{"compound": "WMoAs2I2", "system": "sheet", "method": "DFT (r2SCAN)", "remark": "doubtful: it includes the strain energy of another functional's geometry", "enthalpy of formation [eV/atom]": 0.10}